DFT results

LDA run on (Y, W)-codoped t-ZrO2 (P42/nmc) with dopants on 6.25% and 3.12% of cation sites, respectively, stress-free, one quasi-random Zr29Y2WO64 cell (remark: not checked against measurements) finished: mean optical dielectric constant = 5.56
DD-PBE0 on HSE06 geometries run on 4H-SiC, Nb-on-Si substitution (Nb_Si), 4H polytype, charge -1, spin 1, on the quasi-cubic site of Si, about C3v symmetry, nucleus: C with 3 Si at 1.85 Å and 1 Nb at 2.23 Å, 2.23 Å from the atom with the most spin finished: ¹³C isotropic hyperfine parameter a_iso = -11.9 MHz, anisotropic ¹³C HFC A_aniso (A∥ = A_iso + 2A_aniso) = -0.09 MHz, spin density integrated over the atom's Voronoi cell = 0.046 electrons
DD-RSH-CAM run on InAl3P4 (space group P-43m), Ta on Al's site, an ordered alloy finished: closest tantalum–phosphorus distance, charge state +2 = 2.40 Å, off-center distance of the Ta dopant, charge state +2 = 0.01 Å, closest tantalum–phosphorus distance, charge state +1 = 2.42 Å, off-center distance of the Ta dopant, charge state +1 = 0.01 Å, closest tantalum–phosphorus distance, charge state 0 = 2.45 Å, off-center distance of the Ta dopant, charge state 0 = 0.01 Å
r²SCAN run on wurtzite AlN, Pt-on-Al substitution (Pt_Al), net spin 3 μB at charge 0 and 2 μB at charge -1 (remark: such barriers missed their lab check, and real ones can be far lower) finished: non-radiative electron-capture barrier by Marcus theory, starting from charge state 0 = 1.46 eV, hole capture barrier Eb (classical, CCD, initial charge state q = -1) = 1.35 eV, ΔEb for h⁺ capture (Marcus), initial charge state -1 = 1.24 eV
PBEsol run on θ-TaN (space group P-6m2), S on N's site next to a vacancy of N, in the lowest form on its migration path (remark: not checked against measurements) finished: local magnetic moment on the solute atom = 0.0 Bohr magnetons, difference in total spin moment between the defective and perfect supercells, M(defect) − M(perfect) = 0.0 Bohr magnetons
r2SCAN+rVV10 on rescaled PBEsol geometries run on Ni (space group Fm-3m, #225), step along [010] on the (100) surface, unreconstructed, one layer high (remark: this method missed its lab check) finished: step energy ratio β/β_[011] (per unit length) = 1.49, isolated-ledge energy per unit length extrapolated from vicinal surfaces with 5.2–12.1 Å wide terraces = 109.0 meV/Å
r2SCAN+rVV10 run on clean GaN(10-10), band of the Ga-Cl stretch of Cl bonded to Ga (one mode per cell) at the reacting site after the step HfCl4 → HfCl3* + Cl*, 1.0 nm² cell (remark: the product may have lower forms) finished: mean length of the bonds involved in the stretch = 2.192 Å, Cartesian interatomic force constant along the bond = 9.8 eV/Å²
rev-vdW-DF2//r2SCAN+rVV10 run on tetragonal SrTiO3(001) surface with TiO2 termination, bare to begin with, plus 5.0 adsorbed HCl per nm², 1.21 nm² cell (remark: a rebuilt layer, which a real surface needn't reach) finished: change in the vacuum level from the unmodified surface, with potentials aligned deep in the slab = 1.15 eV